Calculated properties

crystal; case; method; remark; result
clean TiSi₂(001) with the C54 structure; "reaction C2H5O* → C2H4 + OH* at a full inhibitor layer of ethanol (bound by EtOH → C2H5O* + H*; 5.1 per nm²), 1.57 nm² supercell"; transition-state theory on optB88-vdW//r²SCAN+rVV10; "r2SCAN+rVV10 missed its lab check on layers' densities and losses; the slab has a lower form"; "−k_B d ln k_des/d(1/T) of the gaseous product at 250 °C 0.35 eV; decadic logarithm of the rate constant for release of the gaseous product from the surface in s⁻¹ at 250 °C 11.7"
clean W(110); "HfCl4 adsorbed on a full inhibitor layer of pinacolborane (bound by HBpin → BC6H12O2* + ½ H2; 2.7 per nm²), 1.48 nm² supercell"; r²SCAN+rVV10; "not checked against measurements; it binds more strongly between the inhibitors"; non-dissociative adsorption energy (negative if bound) -0.44 eV
pristine cubic TaN(100), distorted; "tetrakis(dimethylamido)hafnium adsorbed on a full inhibitor layer of bis(dimethylamino)dimethylsilane (bound by SiMe2(NMe2)2 → SiC4H12N* + C2H6N*; 1.3 per nm²), less one molecule per cell,, 1.54 nm² supercell"; transition-state theory on r²SCAN+rVV10; "not checked against measurements; its electronic state is in doubt; the ideal slab's distortion is peculiar to this cell; with estimated vibrations"; "Arrhenius desorption activation energy of the intact molecule at 250 °C 3.75 eV; log10 of the pre-exponential factor for molecular desorption in s⁻¹ at 250 °C 25.6; log10(k_des/s⁻¹) for molecular desorption at 150 °C -19.1; log10(k_des/s⁻¹) for molecular desorption at 250 °C -10.5; log10(k_des/s⁻¹) for molecular desorption at 350 °C -4.7"
wurtzite CoO(0001) with 5.7 bridging OH per nm² (a model of cobalt's native oxide); "reaction O-[C6H11]* + Hf(NMe2)4 → O-Hf(NMe2)3* + [C6H11]NMe2* (Hf(NMe2)4 = tetrakis(dimethylamido)hafnium) at a full inhibitor layer of 3-hexyne (bound by hexyne + H* → C6H11*; 2.8 per nm²), less one molecule per cell,, 1.40 nm² cell, gas at 10 Pa"; transition-state theory on rev-vdW-DF2//r²SCAN+rVV10; "not checked against measurements; an unconfirmed saddle; this method nearly closes the oxide's gap; with estimated vibrations"; log10(k/s⁻¹) from the adsorbed state at 250 °C -7.7